{"compound": "ReWMoTaSe8", "space_group": "Pmm2, orthorhombic", "method": "r2SCAN+D3(BJ)", "remark": "doubtful: the cells may be in different spin or electronic states, so their differences needn't come from the stated change", "compression modulus [GPa]": 51}
{"compound": "GaGeSe", "space_group": "C2/m, monoclinic", "method": "rVV10", "compression modulus [GPa]": 37}